Computed values

| crystal | symmetry | method | result |
|---|---|---|---|
| hexagonal Sc₅GaSn₃ | #193 | DFT-r2SCAN | per-atom electron population of the occupied Sn(5s) states 1.4; barycentre of the filled part of the Sn 5s band referenced to the Fermi energy -7.60 eV; per-atom electron population of the occupied Sn(5p) states 3.2; barycentre of the filled part of the Sn 5p band referenced to the Fermi energy -2.37 eV |
| rhombohedral TiAgB | #166 | DFT-r2SCAN | per-atom electron population of the occupied Ti(3d) states 2.9; barycentre of the filled part of the Ti 3d band referenced to the Fermi energy -2.08 eV; per-atom electron population of the occupied Ag(4d) states 9.8; barycentre of the filled part of the Ag 4d band referenced to the Fermi energy -4.82 eV; per-atom electron population of the occupied B(2p) states 2.6; barycentre of the filled part of the B 2p band referenced to the Fermi energy -5.04 eV |
| rhombohedral Ba₂PAt | #166 | r2SCAN+rVV10 | per-atom electron population of the occupied Ba(5p) states 6.0; centroid of the occupied Ba 5p PDOS (E_VBM = 0) -12.74 eV; per-atom electron population of the occupied P(3p) states 5.0; centroid of the occupied P 3p PDOS (E_VBM = 0) -0.29 eV; per-atom electron population of the occupied At(6p) states 5.7; centroid of the occupied At 6p PDOS (E_VBM = 0) -3.03 eV |
| Rb2TlNpSe4 | P2/m | r2SCAN+rVV10 | per-atom electron population of the occupied Np(5f) states 4.1; barycentre of the filled part of the Np 5f band referenced to the Fermi energy -0.77 eV; per-atom electron population of the occupied Se(4p) states 4.7; barycentre of the filled part of the Se 4p band referenced to the Fermi energy -2.16 eV |
| Sc2Nb3Ge3 | Amm2 | DFT-r2SCAN | per-atom electron population of the occupied Ge(4p) states 3.0; barycentre of the filled part of the Ge 4p band referenced to the Fermi energy -3.13 eV |
| tetragonal Hf₄TiIn₃ | #123 | DFT-r2SCAN | per-atom electron population of the occupied Hf(5d) states 3.1; barycentre of the filled part of the Hf 5d band referenced to the Fermi energy -1.65 eV; per-atom electron population of the occupied Ti(3d) states 2.8; barycentre of the filled part of the Ti 3d band referenced to the Fermi energy -1.28 eV; per-atom electron population of the occupied In(5s) states 1.0; barycentre of the filled part of the In 5s band referenced to the Fermi energy -6.30 eV |
| BZT (barium zinc tantalate) | - | DFT-r2SCAN | per-atom electron population of the occupied Ba(5p) states 5.9; centroid of the occupied Ba 5p PDOS (E_VBM = 0) -10.25 eV; per-atom electron population of the occupied Zn(3d) states 10; centroid of the occupied Zn 3d PDOS (E_VBM = 0) -3.99 eV; per-atom electron population of the occupied Ta(5d) states 2.4; centroid of the occupied Ta 5d PDOS (E_VBM = 0) -3.24 eV |
| monoclinic UMo₅O₁₆ | - | r2SCAN+U | per-atom electron population of the occupied U(6d) states 1.4; centroid of the occupied U 6d PDOS (E_VBM = 0) -4.54 eV; per-atom electron population of the occupied U(5f) states 2.4; centroid of the occupied U 5f PDOS (E_VBM = 0) -2.23 eV; per-atom electron population of the occupied Mo(4d) states 3.4; centroid of the occupied Mo 4d PDOS (E_VBM = 0) -5.02 eV |
| orthorhombic RbEuCl₃ | #62 | r2SCAN+rVV10 | per-atom electron population of the occupied Cl(3p) states 5.5; centroid of the occupied Cl 3p PDOS (E_VBM = 0) -5.32 eV |
| monoclinic SrMg₉In₃ | #12 | DFT-r2SCAN | per-atom electron population of the occupied In(5s) states 1.6; barycentre of the filled part of the In 5s band referenced to the Fermi energy -5.75 eV; per-atom electron population of the occupied In(5p) states 3.5; barycentre of the filled part of the In 5p band referenced to the Fermi energy -2.69 eV |
| β-nickel diarsenide | - | DFT-r2SCAN | per-atom electron population of the occupied Ni(3d) states 8.7; barycentre of the filled part of the Ni 3d band referenced to the Fermi energy -2.90 eV; per-atom electron population of the occupied As(4s) states 1.7; barycentre of the filled part of the As 4s band referenced to the Fermi energy -11.27 eV; per-atom electron population of the occupied As(4p) states 3.4; barycentre of the filled part of the As 4p band referenced to the Fermi energy -3.81 eV |
| monoclinic Cs₂Li₂PaSe₄ | #12 | r2SCAN+rVV10 | per-atom electron population of the occupied Cs(5p) states 6.0; centroid of the occupied Cs 5p PDOS (E_VBM = 0) -9.54 eV; per-atom electron population of the occupied Pa(6d) states 2.4; per-atom electron population of the occupied Pa(5f) states 1.8; centroid of the occupied Pa 5f PDOS (E_VBM = 0) -0.99 eV; per-atom electron population of the occupied Se(4p) states 4.9 |